Computed values

According to r2SCAN+rVV10, CS2 in Cmce (remark: doubtful) has an electron effective mass of 1.52 m_0. At the EV93 level, K2TaSBr5 in I4mm (remark: doubtful) shows an electron effective mass of 1.40 m_0. At the HSE06+D3(BJ) level, C4H10Se in P1 shows an electron effective mass of 0.98 m_0. According to LDA, CO2 in Pa-3 (remark: doubtful: the pseudopotential, basis or grid may have caused an error) has an electron effective mass of 5.35 m_0. At the r²SCAN level, Cu2HgSiTe4 in Pmn21 shows an electron effective mass of 0.07 m_0. At the EV93 level, K4CuAgSbBi in Cm (+0.5% uniaxial strain along [001]) shows an electron effective mass of 0.36 m_0. At the MS1 level, Ag3NbO4 in I-42m shows an electron effective mass of 0.58 m_0. At the AM05 level, Li2MgCl4 in Cmmm shows an electron effective mass of 0.40 m_0. According to WC, HgTl2PbBr4 in C2/m (-1.5% biaxial strain in the (100) plane, other dimensions held) has an electron effective mass of 0.29 m_0. At the mTASK level, KYbSe2 in P63/mmc shows an electron effective mass of 0.58 m_0. At the GGA-PBEsol level, BiS2 in C2/m shows an electron effective mass of 0.35 m_0. According to GGA-PBEsol, MgHg2SSe2 in Cmc21 has an electron effective mass of 0.05 m_0. At the LDA level, HgCN2 in P21/c shows an electron effective mass of 0.87 m_0. At the r²SCAN level, chalcopyrite MgSiP2 in I-42d (-4.5% uniaxial strain along [110]) shows an electron effective mass of 0.34 m_0. At the rev-vdW-DF2 level, HfZr2S3Se3 in Cm (+1.6% biaxial strain in the (001) plane) (remark: doubtful) shows an electron effective mass of 0.65 m_0. According to r2SCAN+D3(BJ), ordered In0.125Ga0.875Se0.875S0.125 in P3m1 (at 1.5 GPa) (remark: doubtful) has an electron effective mass of 0.38 m_0. At the r²SCAN level, CsBaP in P4/nmm shows an electron effective mass of 0.34 m_0. According to TM, BaCaNH in P63mc has an electron effective mass of 2.54 m_0. At the HSE level, Ba2SiTeSe3 in P21/m shows an electron effective mass of 0.58 m_0. At the SCAN+rVV10 level, SnC2N4 in Pn-3m shows an electron effective mass of 1.13 m_0. At the r2SCAN+rVV10 level, NaLiCoS2 in Cm (remark: doubtful) shows an electron effective mass of 2.66 m_0. According to HSE, SrPbW2O8 in I-4 has an electron effective mass of 1.24 m_0. According to GGA-PBEsol, ordered HfGe0.5Si0.5O4 in P2/m has an electron effective mass of 0.44 m_0. At the LDA level, AuCl3 in P21/c shows an electron effective mass of 1.71 m_0. According to GGA-PBEsol, SrGeH6 in Fm-3m has an electron effective mass of 0.37 m_0. According to SCAN+rVV10, SrCF in C2/m (-3% biaxial strain in the (001) plane) has an electron effective mass of 0.86 m_0. According to GGA-PBEsol, X2 phase Y2SiO5 (+1.5% biaxial strain in the (010) plane) has an electron effective mass of 0.54 m_0. At the GGA-PBEsol level, HfZr2Pt4Bi4 in Aem2 (remark: doubtful: the gap is so narrow that the bands may be inverted) shows an electron effective mass of 0.22 m_0. At the r²SCAN level, AgAlS2 in P42/m shows an electron effective mass of 1.23 m_0. At the r2SCAN+D3(BJ) level, C12H8AgN5O3 in C2 shows an electron effective mass of 2.52 m_0. At the r²SCAN level, K2Cu2STe in Amm2 (on the lattice of Rb2Cu2STe) shows an electron effective mass of 0.39 m_0. At the rVV10 level, C10H8N2Te2 in P21/c shows an electron effective mass of 1.73 m_0.